DFT results

intermetallic Hf$_{6}$RuGa$_{2}$ (No. 189); DFT (PBEsol); density of states within about 0.4 eV of the Fermi energy: 0.939 states/eV per atom
Ti5Nb2C6N (P1), neutral N-on-C antisite (site 4 of 6), 28-atom cell; mBEEF; density of states within about 0.4 eV of the Fermi energy: 0.290 states/eV per atom
La$_{2}$VRh$_{3}$As$_{4}$ (lanthanum vanadium rhodium arsenide) (No. 21); DFT (PBEsol) (remark: doubtful: it relaxed to a cell whose proportions differ from the given one's by over 8%); density of states within about 0.4 eV of the Fermi energy: 0.558 states/eV per atom; degree of spin polarisation around E$_{F}$: 14.83 %; maximum atom-resolved spin moment: 1.528 Bohr magnetons
V5B2C (I4/mcm); r2SCAN meta-GGA; density of states within about 0.4 eV of the Fermi energy: 0.454 states/eV per atom
intermetallic Y$_{5}$Sn$_{3}$ (No. 193), Lu atom occupying an Y lattice site (15-fold site), 1-in-20 replacement; rev-vdW-DF2; density of states within about 0.4 eV of the Fermi energy: 0.681 states/eV per atom
A15 Nb$_{3}$Ir; rev-vdW-DF2; density of states within about 0.4 eV of the Fermi energy: 0.784 states/eV per atom
intermetallic WAl$_{12}$ (No. 204); r2SCAN+SOC; density of states within about 0.4 eV of the Fermi energy: 0.310 states/eV per atom
Zr$_{5}$Te$_{6}$ (zirconium telluride) (No. 164), I atom occupying a Te lattice site (site 1 of 3), 1-in-18 replacement; r2SCAN-L; density of states within about 0.4 eV of the Fermi energy: 0.628 states/eV per atom
V3Rh5 (Amm2), neutral V vacancy (site 1 of 3), 32-atom cell; r2SCAN meta-GGA; density of states within about 0.4 eV of the Fermi energy: 0.832 states/eV per atom; degree of spin polarisation around E$_{F}$: 15.06 %; total spin moment per cell: 9.867 Bohr magnetons; maximum atom-resolved spin moment: 1.392 Bohr magnetons
SrPdAuGa2 (Cmme), neutral Au-on-Ga antisite (4-fold site), 30-atom cell; r2SCAN meta-GGA; density of states within about 0.4 eV of the Fermi energy: 0.457 states/eV per atom
C15 NbCo$_{2}$, Cu atom occupying a Nb lattice site, 1-in-8 replacement; r2SCAN meta-GGA; density of states within about 0.4 eV of the Fermi energy: 1.030 states/eV per atom; degree of spin polarisation around E$_{F}$: -14.13 %; total spin moment per cell: 27.14 Bohr magnetons; maximum atom-resolved spin moment: 1.820 Bohr magnetons
HfRu$_{2}$FeC (hafnium ruthenium iron carbide) (No. 123), neutral Ru vacancy, 30-atom supercell; HSE06 hybrid DFT; density of states within about 0.4 eV of the Fermi energy: 0.305 states/eV per atom; degree of spin polarisation around E$_{F}$: -29.23 %; total spin moment per cell: 12.75 Bohr magnetons; maximum atom-resolved spin moment: 2.414 Bohr magnetons
Hf$_{2}$TiS$_{2}$Se$_{4}$ (No. 164), Nb atom occupying a Hf lattice site, 1-in-8 replacement; MS-B86bl; density of states within about 0.4 eV of the Fermi energy: 0.332 states/eV per atom
ZrNi$_{4}$P$_{2}$ (zirconium nickel phosphide) (No. 136); r2SCAN+SOC (remark: doubtful: the average over energy may be far from the value at the Fermi level itself, and can even change the other way); density of states within about 0.4 eV of the Fermi energy: 0.680 states/eV per atom
intermetallic LaScNi$_{10}$ (No. 47), neutral C interstitial, 24-atom supercell; r2SCAN meta-GGA; density of states within about 0.4 eV of the Fermi energy: 0.866 states/eV per atom; degree of spin polarisation around E$_{F}$: -40.38 %; total spin moment per cell: 5.727 Bohr magnetons; maximum atom-resolved spin moment: 0.520 Bohr magnetons
BaAu3Ge (P4/nmm), In substituting for Au (site 1 of 3), 8.33% In; HSE06 hybrid DFT; density of states within about 0.4 eV of the Fermi energy: 0.354 states/eV per atom
intermetallic Pt$_{3}$In$_{2}$ (No. 194), Ga atom occupying a Pt lattice site, 1-in-24 replacement; optB88-vdW; density of states within about 0.4 eV of the Fermi energy: 0.269 states/eV per atom
Cu$_{4}$MnSe$_{4}$ (copper manganese selenide) (No. 121), neutral Mn vacancy, 36-atom supercell; DFT (PBEsol); density of states within about 0.4 eV of the Fermi energy: 0.529 states/eV per atom; degree of spin polarisation around E$_{F}$: 33.94 %; total spin moment per cell: 8.293 Bohr magnetons; maximum atom-resolved spin moment: 3.220 Bohr magnetons
intermetallic Sr$_{2}$Au$_{4}$AgSn$_{3}$ (No. 115), neutral antisite Sr on the Sn sublattice (5-fold site), 30-atom supercell; WC; density of states within about 0.4 eV of the Fermi energy: 0.369 states/eV per atom
Hf$_{2}$Ti$_{2}$VN$_{5}$ (hafnium titanium vanadium nitride) (No. 166); HSE06 hybrid DFT; density of states within about 0.4 eV of the Fermi energy: 0.374 states/eV per atom
TiMo3STe7 (Pm); DFT-LDA; density of states within about 0.4 eV of the Fermi energy: 0.477 states/eV per atom
Mn4CoNi15 (P4/mmm); HSEsol; density of states within about 0.4 eV of the Fermi energy: 0.271 states/eV per atom; degree of spin polarisation around E$_{F}$: -16.68 %; maximum atom-resolved spin moment: 3.886 Bohr magnetons
MnFePt2Ni2 (P1), Au substituting for Ni, 1 in 8; r2SCAN meta-GGA (remark: doubtful); density of states within about 0.4 eV of the Fermi energy: 0.859 states/eV per atom; degree of spin polarisation around E$_{F}$: -16.40 %; total spin moment per cell: 2.463 Bohr magnetons; maximum atom-resolved spin moment: 3.908 Bohr magnetons
intermetallic La$_{2}$PtCu$_{3}$ (No. 69); HISS; density of states within about 0.4 eV of the Fermi energy: 0.491 states/eV per atom